Calculated properties

When a Ga atom (bonded to 5 O at 1.85 to 1.99 Å) in amorphous multicomponent oxide with In, Ga and Zn cations in a mole ratio of 2:1:1 (quenched structure 6, no defects) is calculated with DFT (r2SCAN) (remark: such values missed their lab check; a learned potential made the glass), the ⁷¹Ga quadrupole coupling constant (C_Q) is 8.0 MHz and the quadrupolar asymmetry is 0.74. We ran LAK on r²SCAN geometries on a Ga atom (bonded to 4 O at 1.81 to 1.93 Å) in amorphous phase of InGaZnO₄ (270 K/ps quench) (quenched structure 6, no defects) (remark: such values missed their lab check; a learned potential made the glass) and found that its ⁷¹Ga quadrupole coupling constant (C_Q) is 17.5 MHz. When a Ga atom (bonded to 5 O at 1.83 to 2.08 Å) in amorphous multicomponent oxide with In, Ga and Zn cations in a mole ratio of 1:3:2 (quenched structure 3, no defects) is calculated with LAK on r²SCAN geometries (remark: such values missed their lab check; a learned potential made the glass), the ⁷¹Ga quadrupole coupling constant (C_Q) is -24.8 MHz. When a Ga atom (bonded to 5 O; 2.50 Å from the defect) at an O vacancy (charge +2; the missing O was bonded to 3 In and 1 Ga; nearest metals In at 2.3 Å, In at 2.3 Å, Ga at 2.5 Å, In at 2.6 Å and In at 3.4 Å) in amorphous In-Ga-Zn oxide (In:Ga:Zn = 5:1:3) is calculated with DFT (r2SCAN) (remark: such values missed their lab check; a learned potential made the glass), the ⁷¹Ga quadrupole coupling constant (C_Q) is 18.5 MHz and the quadrupolar asymmetry is 0.80. When a Ga atom (neighbours O at 1.81 and 1.89 Å; H at 1.58 and 1.62 Å; nearest metal Ga at 3.03 Å; 1.58 Å from the defect) at an O vacancy holding two H (charge 0; as two H on metals; the missing O was bonded to 2 In, 1 Ga and 1 Zn; nearest metals In at 1.8 Å, Ga at 2.1 Å, Zn at 2.4 Å, In at 2.4 Å and In at 3.4 Å) in amorphous multicomponent oxide with In, Ga and Zn cations in a mole ratio of 2:3:1 is calculated with HSE06 on r²SCAN geometries (remark: such values missed their lab check; a learned potential made the glass), the ⁷¹Ga quadrupole coupling constant (C_Q) is 16.6 MHz and the quadrupolar asymmetry is 0.39. We ran LAK on r²SCAN geometries on a Ga atom (bonded to 4 O; 3.37 Å from the defect) at an O vacancy holding one H (charge -1; as H on metal; the missing O was bonded to 3 Ga; nearest metals Ga at 1.9 Å, Ga at 2.0 Å, Ga at 2.6 Å, Ga at 3.2 Å and Ga at 3.4 Å) in indium gallium oxide (amorphous, 1 In per 5 Ga) (remark: such values missed their lab check; a learned potential made the glass; metals trap two of the electrons, and in HSE06 such forms are almost never as stable as charge +1) and found that its ⁷¹Ga quadrupole coupling constant (C_Q) is 20.2 MHz. We ran LAK on r²SCAN geometries on a Ga atom (bonded to 4 O; 3.50 Å from the defect) at an O vacancy holding one H (charge -1; as H on metal; the missing O was bonded to 1 Ga and 3 Zn; nearest metals Ga at 1.5 Å, Zn at 1.7 Å, Zn at 1.8 Å, Zn at 2.0 Å and Ga at 3.3 Å) in amorphous Ga-Zn oxide (Ga:Zn = 1:1) (remark: such values missed their lab check; a learned potential made the glass; metals trap two of the electrons, and in HSE06 such forms are almost never as stable as charge +1) and found that its ⁷¹Ga quadrupole coupling constant (C_Q) is 13.4 MHz. When a Ga atom (bonded to 4 O at 1.81 to 1.87 Å) in amorphous multicomponent oxide with In, Ga and Zn cations in a mole ratio of 1:4:1 (quenched structure 1, no defects) is calculated with LAK on r²SCAN geometries (remark: such values missed their lab check; a learned potential made the glass), the ⁷¹Ga quadrupole coupling constant (C_Q) is 18.5 MHz. We ran DFT (r2SCAN) on a Ga atom (bonded to 4 O; 3.76 Å from the defect) at interstitial H (charge +1; as a hydroxyl; nearest metals Ga at 2.4 Å, In at 2.7 Å, In at 2.8 Å, Ga at 3.1 Å and Ga at 3.3 Å) in indium gallium oxide (amorphous, 1 In per 1 Ga) (remark: such values missed their lab check; a learned potential made the glass) and found that its ⁷¹Ga quadrupole coupling constant (C_Q) is 8.1 MHz and its quadrupolar asymmetry is 0.44. When a Ga atom (bonded to 5 O; to 4 O without the defect; 3.87 Å from the defect) at interstitial H (charge -1; as a hydroxyl; nearest metals In at 2.5 Å, In at 2.6 Å, In at 2.7 Å, Zn at 2.8 Å and In at 2.8 Å) in amorphous In-Ga-Zn oxide (In:Ga:Zn = 3:1:1) is calculated with LAK on r²SCAN geometries (remark: such values missed their lab check; a learned potential made the glass; metals trap two of the electrons, and in HSE06 such forms are almost never as stable as charge +1; includes a lasting rearrangement of the glass), the ⁷¹Ga quadrupole coupling constant (C_Q) is -14.4 MHz. When a Ga atom (bonded to 5 O at 1.86 to 1.99 Å) in amorphous Ga2O3 (defect-free, quenched sample 3) is calculated with DFT (r2SCAN) (remark: such values missed their lab check; a learned potential made the glass; the sign means little, as η is near 1), the ⁷¹Ga quadrupole coupling constant (C_Q) is 10.4 MHz and the quadrupolar asymmetry is 0.99. When a Ga atom (bonded to 5 O at 1.90 to 2.00 Å) in amorphous Ga-Zn oxide (Ga:Zn = 5:1) (defect-free, quenched sample 1) is calculated with LAK on r²SCAN geometries (remark: such values missed their lab check; a learned potential made the glass; the sign means little, as η is near 1), the ⁷¹Ga quadrupole coupling constant (C_Q) is -15.7 MHz. We ran LAK on r²SCAN geometries on a Ga atom (bonded to 4 O; 3.97 Å from the defect) at interstitial H (charge +1; as a hydroxyl; nearest metals Zn at 2.4 Å, Zn at 2.5 Å, Zn at 2.5 Å, Zn at 2.6 Å and Zn at 2.6 Å) in amorphous Ga-Zn oxide (Ga:Zn = 1:5) (remark: such values missed their lab check; a learned potential made the glass) and found that its ⁷¹Ga quadrupole coupling constant (C_Q) is -12.0 MHz. We ran HSE06 on r²SCAN geometries on a Ga atom (bonded to 4 O; 3.51 Å from the defect) at an O vacancy (charge 0; the missing O was bonded to 1 In, 1 Ga and 1 Zn; nearest metals Ga at 1.6 Å, Zn at 1.8 Å, In at 2.0 Å, Zn at 3.4 Å and Ga at 3.5 Å) in amorphous multicomponent oxide with In, Ga and Zn cations in a mole ratio of 1:2:1 (remark: such values missed their lab check; a learned potential made the glass) and found that its ⁷¹Ga quadrupole coupling constant (C_Q) is 7.4 MHz. When a Ga atom (with a share of the trapped electrons; neighbours O at 1.83, 1.86 and 2.04 Å; nearest metal Ga at 2.41 Å; 1.7 Å from the defect) at an O vacancy holding one H (charge -1; as H on metal; the missing O was bonded to 1 In, 2 Ga and 1 Zn; nearest metals Ga at 1.7 Å, Ga at 1.7 Å, Zn at 1.9 Å, In at 2.6 Å and Ga at 3.2 Å) in amorphous In-Ga-Zn oxide (In:Ga:Zn = 1:3:6) is calculated with LAK on r²SCAN geometries (remark: such values missed their lab check; a learned potential made the glass; metals trap two of the electrons, and in HSE06 such forms are almost never as stable as charge +1), the ⁷¹Ga quadrupole coupling constant (C_Q) is 31.1 MHz and the quadrupolar asymmetry is 0.58. When a Ga atom (bonded to 4 O; 2.83 Å from the defect) at interstitial H (charge -1; as H on metal; nearest metals Ga at 1.8 Å, In at 1.8 Å, Zn at 2.5 Å, In at 2.8 Å and Ga at 2.8 Å) in amorphous multicomponent oxide with In, Ga and Zn cations in a mole ratio of 4:2:3 is calculated with HSE06 on r²SCAN geometries (remark: such values missed their lab check; a learned potential made the glass; usually not the lowest form at this charge), the ⁷¹Ga quadrupole coupling constant (C_Q) is 15.1 MHz.